{"formula": "AuYTe2", "sg": "R-3m, no. 166", "xc": "PET-OMAD-S (machine-learned potential)", "Hill shear modulus [GPa]": 5.95, "Hill-averaged Young's modulus [GPa]": 16.95, "Poisson's ratio (Voigt–Reuss–Hill average)": 0.424}
{"formula": "SrZrPd2", "sg": "P4/mmm", "xc": "PET-OMAD-S (machine-learned potential)", "Hill shear modulus [GPa]": 27.21, "Hill-averaged Young's modulus [GPa]": 72.69, "elastic stiffness coefficient c11 [GPa]": 113.8, "elastic stiffness coefficient c12 [GPa]": 71.85, "elastic stiffness coefficient c13 [GPa]": 43.43, "elastic stiffness coefficient c33 [GPa]": 120.3}
{"formula": "Li4Cs2AsSb", "sg": "Pmm2, no. 25", "xc": "PBEsol+D3(BJ)+SOC", "Hill shear modulus [GPa]": 12.55, "Hill-averaged Young's modulus [GPa]": 31.50, "Poisson's ratio (Voigt–Reuss–Hill average)": 0.255, "longitudinal sound speed in the polycrystalline material [km s⁻¹]": 3.141, "isotropic aggregate VS [km s⁻¹]": 1.801}
{"formula": "Sr3Ca3As4P2", "sg": "P-62m, no. 189", "xc": "GGA-PBEsol", "Hill shear modulus [GPa]": 28.72, "Hill-averaged Young's modulus [GPa]": 71.93, "elastic stiffness coefficient c11 [GPa]": 89.01, "elastic stiffness coefficient c12 [GPa]": 37.24, "elastic stiffness coefficient c13 [GPa]": 26.35, "elastic stiffness coefficient c33 [GPa]": 79.80}
{"formula": "Al2Ti5", "sg": "C2/m, no. 12", "xc": "PET-OMAD-S (machine-learned potential)", "Hill shear modulus [GPa]": 54.94, "Hill-averaged Young's modulus [GPa]": 140.6, "Poisson's ratio (Voigt–Reuss–Hill average)": 0.280, "longitudinal sound speed in the polycrystalline material [km s⁻¹]": 6.468, "isotropic aggregate VS [km s⁻¹]": 3.579, "Debye temperature (elastic) [K]": 468.9}
{"formula": "Sc3SiO", "sg": "P4/mbm, no. 127", "xc": "MACE-MPA-0 (machine-learned potential)", "Hill shear modulus [GPa]": 53.96, "Hill-averaged Young's modulus [GPa]": 138.2, "elastic stiffness coefficient c11 [GPa]": 172.7, "elastic stiffness coefficient c12 [GPa]": 54.72, "elastic stiffness coefficient c13 [GPa]": 78.73, "elastic stiffness coefficient c33 [GPa]": 179.7}
{"formula": "GaCuMg2Se4", "sg": "I-42m, no. 121", "xc": "PET-OMat-S (machine-learned potential)", "Hill shear modulus [GPa]": 21.30, "Hill-averaged Young's modulus [GPa]": 56.17, "elastic stiffness coefficient c11 [GPa]": 68.96, "elastic stiffness coefficient c12 [GPa]": 42.83, "elastic stiffness coefficient c13 [GPa]": 42.41, "elastic stiffness coefficient c33 [GPa]": 72.07}
{"formula": "Sr4Sb2O", "sg": "I4mm, no. 107", "xc": "SevenNet-l3i5 (machine-learned potential)", "Hill shear modulus [GPa]": 17.99, "Hill-averaged Young's modulus [GPa]": 46.49, "elastic stiffness coefficient c11 [GPa]": 65.50, "elastic stiffness coefficient c12 [GPa]": 26.81, "elastic stiffness coefficient c13 [GPa]": 23.86, "elastic stiffness coefficient c33 [GPa]": 56.12}